Crystal & System & Method & Remark & O–Al bond length [angstrom] & d(O–Mo_ads) [angstrom] \\
\hline
hydroxyl-terminated α-Al2O3(0001) at a bridging OH coverage of 15.3 nm⁻² & surface O atom (bonded to Al, and to Mo of the adsorbate; 0.6 Å above the adsorbate-free surface's top heavy atom) beside the adsorbed product of the step O-MoF5* + H2O → O-MoF4(OH)* + HF (earlier: MoF6 binds at O-H and loses F as HF), adsorbed at a surface density of 0.73 × 10¹⁴ per cm² & r2SCAN+rVV10 & the product may have lower forms & 2.02 & 1.75 \\